At the r²SCAN+rVV10 level, MoCl5 adsorbed on a full inhibitor layer of 1,3-diisopropylimidazol-2-ylidene (bound by IiPr → C9H15N2* + ½ H2; 1.7 per nm²), less one molecule per cell, on pristine TiN(100) (1.78 nm² supercell) (remark: its electronic state is in doubt) shows a nearest-neighbor distance from the molecule's Cl to surface Ti of 2.43 Å, a z-position of the precursor Mo relative to the top heavy atom of the undisturbed layer of -2.2 Å and a total Bader charge of the adsorbed molecule of -1.63 e.
At the r²SCAN+rVV10 level, the reaction Ru(tmm)(CO)3 → Ru(tmm)(CO)2* + CO (Ru(tmm)(CO)3 = tricarbonyl(trimethylenemethane)ruthenium) on a-HfO$_2$ with 6.7 F/nm² (1.19 nm² supercell) (remark: not checked against measurements; one patch of a glass that a learned potential made; the slab has a lower form) shows a reaction energy before product desorption, relative to the separated reactants of 0.54 eV, a ΔE, separated reactants → separated products of 0.81 eV and an energy cost of desorbing the volatile by-product of 0.27 eV.
According to r²SCAN+rVV10, the reaction C2H3O2* + HCl → AcOH + Cl* at a full inhibitor layer of acetic acid (bound by AcOH + OH* → C2H3O2* + H2O; 0.7 per nm²) on methylated a-SiO$_2$ slab modeling SiOCH, bearing 2.8 Si-CH$_3$ groups and 1.4 OH groups per nm² (1.45 nm² supercell) (remark: one patch of a glass that a learned potential made; the saddle covers only part of the step; the slab may have a lower form) has a Bader partial charge on the reacting Si atom in the transition-state structure of 3.29 e, a Bader partial charge on the reacting Cl atom in the transition-state structure of -0.76 e and a Bader partial charge on the reacting H atom in the transition-state structure of 0.62 e.
According to transition-state theory on r²SCAN+rVV10, the reaction Ru(EtCp)2 → C14H17Ru* + H* (by C-H scission; Ru(EtCp)2 = bis(ethylcyclopentadienyl)ruthenium) at a full inhibitor layer of pinacolborane (bound by HBpin → BC6H12O2* + ½ H2; 2.5 per nm²), less one molecule per cell, on clean Ru(0001) surface (1.57 nm² periodic slab, gas held at 10 Pa) (remark: not checked against measurements; a spectator ligand has slipped on or left its metal; an unconfirmed saddle; assumes that the H is carried off; with estimated vibrations) has a log10 of the site-normalized net reaction rate in s⁻¹ at 150 °C, with competing channels neglected of 4.2, a log10 of the site-normalized net reaction rate in s⁻¹ at 250 °C, with competing channels neglected of 4.1 and a log10 of the site-normalized net reaction rate in s⁻¹ at 350 °C, with competing channels neglected of 4.0.